Simulation summary

We ran DFT-PBEsol on BiCsSn (space group P6₃mc) and found that its atomic volume is 42.2 Å^3/atom. We ran DFT-PBEsol on IrSiSr(100) (space group P4/nmm) (8.2 Å thin film) and found that its DOS near EF (about ±0.2 eV) is 0.560 states/eV per atom. We ran AM05 on an Ag-on-Ru substitution (14-fold site) in Al₂NbRhRu₂ (space group P4mm) (1 of 8 replaced) (remark: doubtful: it includes the strain energy of another functional's geometry) and found that its substitution energy is 1.39 eV. When Bi₂HgSn₂ (space group P-1) is calculated with DFT-PBEsol, the atomic volume is 28.3 Å^3/atom. When a S-on-O substitution in Cs₃F₃O₃Te (space group R3) (1 of 9 replaced) is calculated with r²SCAN+D3(BJ)-ATM (remark: doubtful: it includes the strain energy of another functional's geometry), the substitution energy is 1.90 eV. We ran r²SCAN+rVV10 on ordered HfSb₀.₂₅As₀.₅P₀.₂₅(11-20) (space group P-6m2) (9.4 Å thin film) and found that its work function Φ is 4.08 eV. We ran hybrid DFT (HSE06) on a neutral P vacancy defect in ordered CaAuP₀.₅Sb₀.₅ (space group P3m1) (24 atoms per supercell) (remark: doubtful) and found that its DOS near EF (about ±0.4 eV) is 0.128 states/eV per atom. When a two-dimensional structure of ClSSc (space group Pmmn) (2 ML) is calculated with DFT (LDA), the conduction band minimum below the vacuum level is 4.96 eV. We ran DFT (r2SCAN) on Ag₄Ga₅Zn₂(001) (space group C2/m) (12.6 Å thin film) and found that its specific surface energy is 0.90 J/m2. We ran r²SCAN+rVV10 on In4Ga2PAs5 (space group C2) and found that its calculated maximum gap around the Fermi energy is 0.391 eV and its calculated energy separation between the highest filled and lowest empty states is 0.391 eV. We ran PET-OMat-S (machine-learned potential) on GeSi₅VW₂ (space group I4mm) and found that its lowest zone-center optical phonon frequency (negative if imaginary) is 104.3 cm-1. When a neutral Zn vacancy defect (site 3 of 3) in GaO₆ScZn₃ (space group R3m) (relative to the pure elements, supercell of 33 atoms) is calculated with DFT (r2SCAN), the ΔEf is 6.28 eV. We ran DFT-PBEsol on a neutral Te antisite on the In site in a sheet of AuInTe₂ (32 atoms per supercell) and found that its net spin magnetisation per cell is 1 Bohr magnetons and its largest atomic spin magnetic moment is 0.333 Bohr magnetons. We ran hybrid DFT (HSE06) on α-cristobalite GeO₂ and found that its unit-cell edge length a is 5.091 Å and its c-axis length is 7.227 Å. In experiments on it, a = 4.99, c = 7.06 Å (α-cristobalite type). We ran DFT (r2SCAN) on Si substituting for Ge in Fe6GaGe (space group P4/mmm) (1 in 4) and found that its DOS near EF (about ±0.4 eV) is 0.456 states/eV per atom, its degree of spin polarisation around EF is -11.15 %, its net spin magnetisation per cell is 59.14 Bohr magnetons and its largest atomic spin magnetic moment is 2.616 Bohr magnetons. We ran PBEsol+D3(BJ) on CaS₂Sn (space group P4/mmm) and found that its elastic modulus C44 is 16.54 GPa, its Hill-averaged Poisson ratio is 0.279, its longitudinal acoustic velocity (polycrystalline average) is 5.245 km s⁻¹, its polycrystalline shear wave velocity is 2.906 km s⁻¹ and its θD from elastic constants is 341.2 K. When the (100) surface of FePd6Zn5 (space group C2/m) (13.0 Å film) is calculated with hybrid DFT (HSE06), the DOS near EF (about ±0.2 eV) is 0.227 states/eV per atom, the degree of spin polarisation around EF is -1.44 % and the largest atomic spin magnetic moment is 3.589 Bohr magnetons. When PdAuBi4 (space group P21/c) is calculated with DFT-PBEsol, the incompressibility is 79 GPa. We ran DFT-PBEsol on AlCuNiTi (space group Imm2) and found that its DOS near EF (about ±0.4 eV) is 0.519 states/eV per atom, its arithmetic mean of the Voigt and Reuss shear moduli is 67.37 GPa, its E_VRH is 178.0 GPa, its Hill-averaged Poisson ratio is 0.321, its longitudinal acoustic velocity (polycrystalline average) is 6.309 km s⁻¹ and its polycrystalline shear wave velocity is 3.241 km s⁻¹. We ran N12 on AlAs₃GaIn (space group C2) and found that its calculated maximum gap around the Fermi energy is 0.493 eV and its calculated energy separation between the highest filled and lowest empty states is 0.493 eV. When a neutral Sr antisite on the K site in K₂N₆NiO₁₂Sr (space group Fm-3) (44 atoms per supercell) is calculated with DD-RSH-CAM, the calculated maximum gap around the Fermi energy is 3.719 eV, the calculated energy separation between the highest filled and lowest empty states is 0.000 eV, the net spin magnetisation per cell is 3 Bohr magnetons and the largest atomic spin magnetic moment is 1.764 Bohr magnetons. When the (100) surface of Be2SnSiP4 (space group I-4) (5.2 Å film) is calculated with DFT (r2SCAN), the calculated band-gap energy is 0.31 eV. We ran PET-OMAD-S (machine-learned potential) on Au₂MgSc (space group P6₃/mmc) and found that its lowest zone-center optical phonon frequency (negative if imaginary) is 50.52 cm-1. We ran DFT (r2SCAN) on GaZr₂(11-20) (space group P6₃/mmc) (9.6 Å thin film) and found that its calculated band-gap energy is 0.00 eV. Measurements on bulk GaZr2 (C16, I4/mcm) find a band gap of 0 eV (a metal, no gap).